DFT results

Task: estimate the r²SCAN on HSE06 geometries result for a Mg–C defect pair (Mg_Ga–C_O) in β-Ga2O3 (charge +2, spin 1/2, on the O site with 3 Ga at a mean 1.91 Å and the Ga site with 6 O at a mean 2.00 Å, about C1 symmetry, nucleus: Ga with 4 O at 1.79 to 1.95 Å, 2.59 Å from the atom with the most spin) (remark: the isotropic part lacks core polarization; in a test radical the isotropic part was over 25% off the all-electron value).
Answer: isotropic ⁶⁹Ga hyperfine coupling a 121 MHz and axial ⁶⁹Ga hyperfine coupling b (A∥ = a + 2b) 6.57 MHz

Task: estimate the DD-PBE0 on HSE06 geometries result for the Ir interstitial in wurtzite GaN [P63mc, #186] (charge 0, spin 1/2, about Cs symmetry, nucleus: Ga with 2 N at 1.85 to 1.88 Å and 1 Ir at 2.21 Å, 2.21 Å from the atom with the most spin) (remark: the isotropic part lacks core polarization).
Answer: isotropic ⁶⁹Ga hyperfine coupling a -41.2 MHz and axial ⁶⁹Ga hyperfine coupling b (A∥ = a + 2b) 1.02 MHz